{"compound": "As1 Ca1 Ru1", "space_group": "P6̄m2, no. 187", "method": "MS2", "theoretical band gap [eV]": 0.00}